Calculations on CuSrSi2 (P2_1/m, no. 11) with BLYP yield a density of states within about 0.4 eV of the Fermi level of 0.334 states/eV per atom. Calculations on SnGe6STe6 (Cm, no. 8) with hybrid DFT (HSE06) yield a calculated widest gap near the Fermi level of 0.712 eV and a calculated gap between filled and empty levels of 0.712 eV. With hybrid DFT (HSE06), we obtain for MoPtNi2 (Pnma) a density of states within about 0.4 eV of the Fermi level of 0.516 states/eV per atom. Calculations on Cd3PbSe2Te2 (Amm2, no. 38) with hybrid DFT (HSE06) yield a lattice constant a of 4.480 Å, a lattice constant b of 10.11 Å, a lattice constant c of 11.57 Å, a density of 6.068 g/cm³, a mean distance to the nearest neighbour of 2.743 Å and a shortest distance between two atoms of 2.645 Å. With DFT (LDA), we obtain for a free-standing 2D crystal of MnCa2I6 an ionization potential of 6.08 eV. Calculations on potassium at the barium position (site 1 of 2) in Hf2YBa3O9 (P-3m1, no. 164) (16.7% K) with DFT-PBEsol yield a density of states within about 0.4 eV of the Fermi level of 0.771 states/eV per atom. Calculations on the (100) face of Ga5Mn2Ti (I4/mmm, no. 139) (9.5 Å film) with DFT-PBEsol yield a surface energy of 1.63 J/m². Calculations on a neutral zirconium vacancy defect in BiZrHf (I4mm, no. 107) (27-atom cell) with DFT (r2SCAN) yield a density of states within about 0.4 eV of the Fermi level of 0.621 states/eV per atom. With PET-OMat-S (machine-learned potential), we obtain for Sn substituting for Sb (site 1 of 4) in Al7P2AsSb4 (R3m) (1 in 16) a substitution energy of 1.00 eV. Calculations on Nb3Ta2Ge (Cmmm, no. 65) with DFT (LDA) (remark: doubtful: it includes the strain energy of another functional's geometry) yield an energy of mixing from Nb5Ge and Ta5Ge in the Cmmm structure of -3.989 meV/atom. Calculations on cadmium at the gold position in Zn4AuRh3 (Pmmm, no. 47) (1 in 4) with AM05 (remark: doubtful: it includes the strain energy of another functional's geometry) yield a substitution energy of 0.57 eV. With MACE-MPA-0 (machine-learned potential), we obtain for BiGdSO2 (Cm, no. 8) a bulk modulus of 58 GPa. With DFT (r2SCAN), we obtain for In2Al2Mo2Sc (Imm2, no. 44) a mean distance from In to its 9 nearest neighbours of 2.838 Å. With DFT-PBEsol, we obtain for AlZnAu2Mg (P3m1, no. 156) a formation energy of -0.41 eV per atom. With BEEF-vdW, we obtain for magnesium at the indium position in Ga3In2As4Sb (F222, no. 22) (1 in 6) a substitution energy of -0.37 eV. With r²SCAN+D3(BJ)-ATM, we obtain for a free-standing 2D crystal of HfSe3 an ionization potential of 5.59 eV. Calculations on Pd2Ti3 (P4/mmm, no. 123) with DFT (r2SCAN) yield a net magnetic moment of 0.25 μB per atom. With HSE12, we obtain for the (10-11) face of V6Ta7 (R-3m, no. 166) (4.3 Å film) (remark: doubtful: it includes the strain energy of another functional's geometry) a surface energy of 3.13 J/m². Calculations on cadmium at the zinc position in ordered CaMg0.5Zn1.5 (R-3m, no. 166) (1 in 12) with HSE12s yield a density of states within about 0.4 eV of the Fermi level of 0.505 states/eV per atom. Calculations on Ge3Sb2SeTe5 (P1, no. 1) with hybrid DFT (HSE06) (remark: doubtful) yield a density of states within about 0.4 eV of the Fermi level of 0.200 states/eV per atom. Calculations on Al3Ga4As7 (Imm2, no. 44) with HISS yield a calculated widest gap near the Fermi level of 2.216 eV and a calculated gap between filled and empty levels of 2.216 eV. With v2-sregTM, we obtain for the (100) face of SnMg2SrSi (I4mm, no. 107) (4.6 Å film) a calculated band gap of 0.00 eV. With SevenNet-0 (machine-learned potential), we obtain for a neutral N vacancy in La2MnAuN (P4/mmm) (30-atom cell, from the pure elements) a formation energy of 2.79 eV. Calculations on bromine at the selenium position in ordered Cd0.5Hg0.5Se (I-42d, no. 122) (1 in 16) with DFT-PBEsol yield a substitution energy of -0.06 eV.